Computed values

amorphous In-Zn oxide (In:Zn = 1:1), In atom (bonded to 6 O at 2.11 to 2.30 Å), defect-free, quenched sample 6 by r2SCAN (remark: such values missed their lab check, which had only other elements; a learned potential made the glass) => indium-115 quadrupolar coupling C_Q 199 MHz, EFG tensor asymmetry 0.45
amorphous In-Zn-O with In:Zn = 2:1, In atom (bonded to 5 O; to 6 O without the defect; 2.71 Å from the defect) at an O vacancy with one H 2.8 Å away (charge -1; as H on metal; the missing O was bonded to 3 In; the metals nearest to the vacant site are In at 1.4 Å, Zn at 2.0 Å, Zn at 2.4 Å, In at 2.5 Å and Zn at 3.2 Å) by HSE06 on r2SCAN geometries (remark: such values missed their lab check, which had only other elements; a learned potential made the glass; the structure isn't a minimum in HSE06; it may ionize in a larger cell; metals trap two of the electrons, and in HSE06 such forms are almost never as stable as charge +1; the sign means little, as η is near 1) => indium-115 quadrupolar coupling C_Q -244 MHz
amorphous In-Zn-O with In:Zn = 5:1, In atom (bonded to 7 O at 2.10 to 2.53 Å), non-defective cell, melt-quench realization 6 by r2SCAN (remark: such values missed their lab check, which had only other elements; a learned potential made the glass) => indium-115 quadrupolar coupling C_Q -272 MHz, EFG tensor asymmetry 0.30
amorphous In-Zn-O with In:Zn = 1:2, In atom (with a share of the trapped electrons; neighbours O at 2.11, 2.16, 2.24 and 2.26 Å; nearest metal In at 2.98 Å; 3.97 Å from the defect) at interstitial H (charge -1; as a hydroxyl; nearest metals Zn at 2.7 Å, In at 2.7 Å, Zn at 2.8 Å, Zn at 3.1 Å and Zn at 3.1 Å) by LAK on r2SCAN geometries (remark: such values missed their lab check, which had only other elements; a learned potential made the glass; it may ionize in a larger cell; metals trap two of the electrons, and in HSE06 such forms are almost never as stable as charge +1; includes a lasting rearrangement of the glass) => indium-115 quadrupolar coupling C_Q 279 MHz, EFG tensor asymmetry 0.55